First-principles data

r2SCAN predicts that Zr8Co2IrCu [C222] has a worst-axis resistivity scaling figure of merit ρ_0 × λ of 23.4 ×10⁻¹⁶ Ω m² and a transport spin polarisation of 3 %.
r2SCAN gives Sc3Co2In [P4/mmm, #123] a worst-axis resistivity scaling figure of merit ρ_0 × λ of 40.9 ×10⁻¹⁶ Ω m² and a transport spin polarisation of 74 %.
r2SCAN predicts that Mg4Pt15Al [P4/mmm, #123] has a worst-axis resistivity scaling figure of merit ρ_0 × λ of 11.7 ×10⁻¹⁶ Ω m².
r2SCAN predicts that Ti4CrBi2 [I4/mcm, #140] has a worst-axis resistivity scaling figure of merit ρ_0 × λ of 115 ×10⁻¹⁶ Ω m² and a transport spin polarisation of 5 %.
r2SCAN gives Nb3WB4 [Pm, #6] a worst-axis resistivity scaling figure of merit ρ_0 × λ of 15.6 ×10⁻¹⁶ Ω m².
r2SCAN gives YPd2Sn2 [P4/nmm, #129] a worst-axis resistivity scaling figure of merit ρ_0 × λ of 16.2 ×10⁻¹⁶ Ω m².
r2SCAN predicts that CaPdAs2 [Cmcm, #63] has a worst-axis resistivity scaling figure of merit ρ_0 × λ of 42.7 ×10⁻¹⁶ Ω m².
r2SCAN predicts that In3Ga2Sn2 [C2/m] has a worst-axis resistivity scaling figure of merit ρ_0 × λ of 13.4 ×10⁻¹⁶ Ω m².
r2SCAN predicts that LaAl11 [I41/amd] has a worst-axis resistivity scaling figure of merit ρ_0 × λ of 14.4 ×10⁻¹⁶ Ω m².
r2SCAN predicts that La8PdZn2 [C2/m, #12] has a worst-axis resistivity scaling figure of merit ρ_0 × λ of 31.7 ×10⁻¹⁶ Ω m².
r2SCAN gives BaPdAl2 [Cmcm] a worst-axis resistivity scaling figure of merit ρ_0 × λ of 26.3 ×10⁻¹⁶ Ω m².
r2SCAN predicts that La2Pt4Ga3As [P-4m2, #115] has a worst-axis resistivity scaling figure of merit ρ_0 × λ of 78.9 ×10⁻¹⁶ Ω m².
r2SCAN gives YCo3Cu2 [P6/mmm, #191] a worst-axis resistivity scaling figure of merit ρ_0 × λ of 19.6 ×10⁻¹⁶ Ω m².
r2SCAN gives Y4Rh [I4_1/amd, #141] a worst-axis resistivity scaling figure of merit ρ_0 × λ of 39.1 ×10⁻¹⁶ Ω m² and a transport spin polarisation of 2 %.
r2SCAN predicts that MnNi3Al4 [P4/mmm, #123] has a worst-axis resistivity scaling figure of merit ρ_0 × λ of 15.9 ×10⁻¹⁶ Ω m².
r2SCAN gives SrCa2Mg [P4mm] a worst-axis resistivity scaling figure of merit ρ_0 × λ of 17.0 ×10⁻¹⁶ Ω m².
r2SCAN+rVV10 predicts that Y6SnGe2Se3 [C2/m, #12] has a worst-axis resistivity scaling figure of merit ρ_0 × λ of 70.6 ×10⁻¹⁶ Ω m².
r2SCAN+rVV10 gives GdI [R-3m, #166] a worst-axis resistivity scaling figure of merit ρ_0 × λ of 238 ×10⁻¹⁶ Ω m² and a transport spin polarisation of 31 %.
r2SCAN predicts that Pd9PtGa2 [P4/mmm] has a worst-axis resistivity scaling figure of merit ρ_0 × λ of 16.4 ×10⁻¹⁶ Ω m².
r2SCAN+rVV10 gives Rb3PaPu2S6 [C2/m, #12] a worst-axis resistivity scaling figure of merit ρ_0 × λ of 601 ×10⁻¹⁶ Ω m² and a transport spin polarisation of 100 %.
r2SCAN predicts that LaHfTiIr2 [I-4m2] has a worst-axis resistivity scaling figure of merit ρ_0 × λ of 19.4 ×10⁻¹⁶ Ω m².
r2SCAN predicts that Ca2RhGa [P2_1/m, #11] has a worst-axis resistivity scaling figure of merit ρ_0 × λ of 45.3 ×10⁻¹⁶ Ω m².
r2SCAN+rVV10 predicts that Ba6PSe2Cl3 [C2/m] has a worst-axis resistivity scaling figure of merit ρ_0 × λ of 32.2 ×10⁻¹⁶ Ω m².
r2SCAN gives BaMgAu2Al [I-4m2, #119] a worst-axis resistivity scaling figure of merit ρ_0 × λ of 32.6 ×10⁻¹⁶ Ω m².
r2SCAN gives SrPtSi3 [I4mm, #107] a worst-axis resistivity scaling figure of merit ρ_0 × λ of 20.0 ×10⁻¹⁶ Ω m².
r2SCAN gives Ti3Tc2Ag [P4/mmm, #123] a worst-axis resistivity scaling figure of merit ρ_0 × λ of 12.7 ×10⁻¹⁶ Ω m².
r2SCAN gives Hf2V3Mn [R-3m, #166] a worst-axis resistivity scaling figure of merit ρ_0 × λ of 16.7 ×10⁻¹⁶ Ω m² and a transport spin polarisation of -3 %.
r2SCAN gives Ba3CuGa4 [Pmmn, #59] a worst-axis resistivity scaling figure of merit ρ_0 × λ of 143 ×10⁻¹⁶ Ω m².
r2SCAN gives BaYZn2Ge2 [P-3m1] a worst-axis resistivity scaling figure of merit ρ_0 × λ of 45.9 ×10⁻¹⁶ Ω m².
r2SCAN gives Ba2Sr3In4 [P-3m1, #164] a worst-axis resistivity scaling figure of merit ρ_0 × λ of 43.1 ×10⁻¹⁶ Ω m².
r2SCAN predicts that Ba8Pd2In3 [C2/m, #12] has a worst-axis resistivity scaling figure of merit ρ_0 × λ of 51.4 ×10⁻¹⁶ Ω m² and a transport spin polarisation of -13 %.
r2SCAN predicts that ZrTi3Zn [Cmcm, #63] has a worst-axis resistivity scaling figure of merit ρ_0 × λ of 27.2 ×10⁻¹⁶ Ω m² and a transport spin polarisation of 16 %.